DFT results

a-In-Ga-O (cation ratio In:Ga = 1:5), O atom (bonded to 1 In and 2 Ga; 3.68 Å from the defect) at an O vacancy (charge 0; the missing O was bonded to 3 Ga; nearest metals Ga at 1.5 Å, Ga at 2.0 Å, Ga at 2.1 Å, In at 3.5 Å and Ga at 3.7 Å)
functional: r2SCAN
remark: such values missed their lab check; a learned potential made the glass
nuclear quadrupole coupling constant C_Q of ¹⁷O: 5.36 MHz
asymmetry parameter η of the electric field gradient tensor: 0.14

a-In-Ga-O (cation ratio In:Ga = 1:2), O atom (bonded to 2 In and 1 Ga; to 3 In and 1 Ga without the defect; 3.82 Å from the defect) at interstitial H (charge -1; as H on metal; nearest metals Ga at 1.8 Å, In at 2.0 Å, In at 2.7 Å, Ga at 3.2 Å and In at 3.4 Å)
functional: HSE06 on r²SCAN geometries
remark: such values missed their lab check; a learned potential made the glass; usually not the lowest form at this charge
nuclear quadrupole coupling constant C_Q of ¹⁷O: 4.11 MHz

a-Ga-Zn-O (cation ratio Ga:Zn = 2:1), O atom (bonded to 2 Ga and 1 Zn; 3.06 Å from the defect) at an O vacancy with one H 3.5 Å away (charge -1; as H on metal; the missing O was bonded to 2 Ga and 1 Zn; the metals nearest to the vacant site are Ga at 1.3 Å, Ga at 1.8 Å, Zn at 2.1 Å, Ga at 3.2 Å and Ga at 3.5 Å)
functional: HSE06 on r²SCAN geometries
remark: such values missed their lab check; a learned potential made the glass; metals trap two of the electrons
nuclear quadrupole coupling constant C_Q of ¹⁷O: 5.64 MHz

amorphous In2O3, O atom (bonded to 4 In at 2.07 to 2.60 Å), defect-free, quenched sample 5
functional: HSE06 on r²SCAN geometries
remark: such values missed their lab check; a learned potential made the glass
nuclear quadrupole coupling constant C_Q of ¹⁷O: -2.42 MHz